DFT results

transition-state theory on ωB97M-V//r²SCAN+rVV10 predicts that MoO2Br2 adsorbed on a full inhibitor layer of (dimethylamino)trimethylsilane (bound by SiMe3(NMe2) + H* → SiC3H9* + C2H7N; 2.7 per nm²), less one molecule per cell, on non-crystalline Al2O3 with 7.2 surface OH groups per square nanometer (supercell area 1.11 nm², p_gas = 10 Pa) (remark: not checked against measurements; one patch of a glass that a learned potential made; the slab has a lower form; with estimated vibrations) has a log10 of the equilibrium fractional coverage by the intact molecule, ignoring reactions (400 °C) of -2.6.
transition-state theory on HSE06-D3(BJ)//r²SCAN+rVV10 predicts that tris(acetylacetonato)ruthenium adsorbed on a full inhibitor layer of acetic acid (bound by AcOH + OH* → C2H3O2* + H2O; 3.4 per nm²) on non-crystalline SiO2 with 4.1 surface OH groups per square nanometer (supercell area 1.45 nm², p_gas = 10 Pa) (remark: not checked against measurements; crowded by its periodic images; one patch of a glass that a learned potential made; the slab has a lower form; with estimated vibrations) has a log10 of the equilibrium fractional coverage by the intact molecule, ignoring reactions (250 °C) of -4.2.
transition-state theory on r²SCAN+rVV10 gives (cyclopentadienyl)trimethoxohafnium adsorbed on a full inhibitor layer of (dimethylamino)trimethylsilane (bound by SiMe3(NMe2) → SiC5H14N* + ½ H2; 1.9 per nm²) on bare (0001) face of ruthenium (supercell area 1.57 nm², p_gas = 10 Pa) (remark: not checked against measurements; with estimated vibrations) a log10 of the equilibrium fractional coverage by the intact molecule, ignoring reactions (250 °C) of -11.6.
transition-state theory on HSE06-D3(BJ)//r²SCAN+rVV10 predicts that tetrakis(dimethylamido)hafnium adsorbed on a full inhibitor layer of acetylacetone (enol) (bound by Hacac + OH* → C5H7O2* + H2O; 2.0 per nm²) on non-crystalline TiO2 with 4.1 surface OH groups per square nanometer (supercell area 1.46 nm², p_gas = 10 Pa) (remark: not checked against measurements; one patch of a glass that a learned potential made; with estimated vibrations) has a log10 of the equilibrium fractional coverage by the intact molecule, ignoring reactions (250 °C) of -8.9.
transition-state theory on optB88-vdW//r²SCAN+rVV10 predicts that RuO4 adsorbed on a full inhibitor layer of pivalic acid (bound by tBuCOOH + NH2* → C5H9O2* + NH3; 3.4 per nm²) on amorphous Si3N4 with 4.3×10¹⁴ cm⁻² NH2 and 4.3×10¹⁴ cm⁻² NH (supercell area 1.16 nm², p_gas = 10 Pa) (remark: not checked against measurements; its electronic state is in doubt; one patch of a glass that a learned potential made; the slab has a lower form; with estimated vibrations) has a log10 of the equilibrium fractional coverage by the intact molecule, ignoring reactions (250 °C) of -8.1.
transition-state theory on optB88-vdW//r²SCAN+rVV10 gives bis(ethylcyclopentadienyl)ruthenium adsorbed on 4H-SiC(0001), with one H on each top Si atom (0.98 nm² cell, gas at 10 Pa) (remark: not checked against measurements; crowded by its periodic images; on the hexagonally stacked one of this polytype's two terraces) a log10 of the equilibrium fractional coverage by the intact molecule, ignoring reactions (250 °C) of -5.2.
transition-state theory on rev-vdW-DF2//r²SCAN+rVV10 gives TaCl5 adsorbed on a full inhibitor layer of butanethiol (bound by BuSH → C4H9S* + ½ H2; 6.1 per nm²) on bare Cu(111) (1.48 nm² cell, gas at 10 Pa) (remark: not checked against measurements; with estimated vibrations) a log10 of the equilibrium fractional coverage by the intact molecule, ignoring reactions (400 °C) of -10.2.
transition-state theory on r²SCAN+rVV10 predicts that bis(2,4-dimethylpentadienyl)ruthenium adsorbed on amorphous Ta2O5 with 4.7 OH per nm² (1.27 nm² cell, gas at 10 Pa) (remark: not checked against measurements; one patch of a glass that a learned potential made; the slab has a lower form) has a log10 of the equilibrium fractional coverage by the intact molecule, ignoring reactions (250 °C) of -1.9.
transition-state theory on optB88-vdW//r²SCAN+rVV10 predicts that dimethylbis(methylcyclopentadienyl)hafnium adsorbed on a full inhibitor layer of aniline (bound by aniline → C6H6N* + ½ H2; 2.0 per nm²), less one molecule per cell, on bare (110) face of tungsten (supercell area 1.48 nm², p_gas = 10 Pa) (remark: not checked against measurements; with estimated vibrations) has a log10 of the equilibrium fractional coverage by the intact molecule, ignoring reactions (250 °C) of -6.4.
transition-state theory on optB88-vdW//r²SCAN+rVV10 predicts that H2 adsorbed on a full inhibitor layer of trimethoxy(propyl)silane (bound by Si(nPr)(OMe)3 + H* → SiC5H13O2* + CH4O; 2.5 per nm²) on non-crystalline HfO2 with 6.7 surface OH groups per square nanometer (supercell area 1.19 nm², p_gas = 10 Pa) (remark: r2SCAN+rVV10 missed its lab check on layers' densities and losses; one patch of a glass that a learned potential made; the reference surface relaxed to a lower form) has a log10 of the equilibrium fractional coverage by the intact molecule, ignoring reactions (250 °C) of -6.6.
transition-state theory on r²SCAN+rVV10 gives tricarbonyl(1,3-cyclohexadiene)ruthenium adsorbed on AlN(0001), with NH2 on three in four of the top Al atoms and NH3 on the rest (1.00 nm² cell, gas at 10 Pa) (remark: not checked against measurements; the polar slab has an unscreened field) a log10 of the equilibrium fractional coverage by the intact molecule, ignoring reactions (250 °C) of -8.6.
transition-state theory on r²SCAN+rVV10 gives tetrakis(dimethylamido)hafnium adsorbed on a full inhibitor layer of (dimethylamino)trimethylsilane (bound by SiMe3(NMe2) → SiC5H14N* + ½ H2; 1.8 per nm²), less one molecule per cell, on bare (111) face of platinum (supercell area 1.67 nm², p_gas = 10 Pa) (remark: not checked against measurements; with estimated vibrations) a log10 of the equilibrium fractional coverage by the intact molecule, ignoring reactions (250 °C) of 0.0.